WHfN2 (P-6)
functional: DFT (PBE)
calculated density: 13.80 g/cm^3
avg. NN distance rNN: 2.074 angstrom
cell parameter a: 5.269 angstrom
c lattice constant: 5.860 angstrom
average distance from the W site to the atoms in its nearest-neighbour shell: 2.090 angstrom